Compound	Space group	Case	Theory	Remark	Result
SiSbSe₃	R3̄, rhombohedral	sheet, 2-layer slab	HSE06+D3	-	average nearest-neighbor distance ⟨d_NN⟩ 2.401 angstrom; height difference Δz between the highest and lowest atoms 10.59 angstrom; mean interlayer distance 6.939 angstrom
ZrNiGe	Pnma	-	PET-OMAD-S (machine-learned potential)	-	cell volume per atom 15 Å3/atom
NiSi₂ (nickel disilicide)	Fm3̄m, cubic	copper substituting for silicon (Cu(Si)), substitution level 1/32	r²SCAN	doubtful	D(E) averaged from about 0.4 eV below to about 0.4 eV above E_F 0.254 states/eV per atom
Al₂PtPd₅	I4/mmm, tetragonal	-	RPA@r²SCAN	-	formation energy per atom -0.7 eV atom⁻¹
Al₈Cu₂MoNb	P312, trigonal	neutral molybdenum antisite on the copper site (Mo(Cu)) (next to 9 Al and 3 Mo), 36-atom supercell, referenced to the pure elements	r²SCAN	-	defect formation enthalpy ΔH_f -1.3 eV
FePdP	P4/nmm	-	r²SCAN	-	D(E) averaged from about 0.2 eV below to about 0.2 eV above E_F 0.828 states/eV per atom
Li2BiSbTe4	P2/m	-	HSE	-	computed widest DOS gap near the Fermi level E_F 1.298 eV; computed highest occupied to lowest unoccupied eigenvalue gap 1.298 eV
TaMoReSe6	Cm	sheet, 2 layers	rVV10	-	energy of cleavage 0.5 J/m²
Sn₄Au₃Sr₂Ge	C222, orthorhombic	platinum substituting for gold (Pt(Au)) (5-fold site), substitution level 1/9	r²SCAN	-	D(E) averaged from about 0.4 eV below to about 0.4 eV above E_F 0.329 states/eV per atom
Zr2CoNiSb2	Fdd2	Fe substituting for Co, 1 in 4	r²SCAN	-	D(E) averaged from about 0.4 eV below to about 0.4 eV above E_F 0.413 states/eV per atom
Ni₂V₃	I4/mmm, tetragonal	-	r²SCAN	-	formation energy per atom -0.2 eV atom⁻¹
(1 0 1)-oriented Au₄Rh surface	I4/m, tetragonal	10.2-Å-thick slab	optPBE-vdW	doubtful: it includes the strain energy of another functional's geometry	surface energy γ 1.3 J/m²